With RPBE, we obtain for Ru-site Sn at the [1-10] symmetric tilt Σ3 (112) grain boundary in CsCl-type RuAl (one solute per 0.87 nm² of boundary area) (remark: not checked against measurements) an E_seg at the most stable segregation site, relative to a substitutional site in bulk RuAl (negative if bound) of -0.62 eV.
Calculations on Mn on the Ru site at the coincidence interface between RuAl(110) and Ti-terminated TiN(111) (1.64 nm² of interface per solute atom, surface cell ratio 13:21, relative rotation 11.3°, residual TiN strain 1.7% / -1.2%) with DFT (r2SCAN) (remark: not checked against measurements; an idealized interface, with no sites tried inside the TiN) yield an E_seg at the most stable segregation site, relative to a substitutional site in bulk RuAl (negative if bound) of 0.11 eV.